DFT results

GGA-PBEsol gives NaFeF3 (space group Cmcm) (+2% strain along [010], no Poisson relaxation) a mean NN distance of 2.117 angstrom, a min. Fe–1NN distance of 2.031 angstrom and a longest Fe bond length in the first coordination shell of 2.096 angstrom.

GGA-PBEsol gives Cu2ZnGeS4 (space group Pmn21) (at 12 GPa) an optical transition energy (median) of 5.172 eV.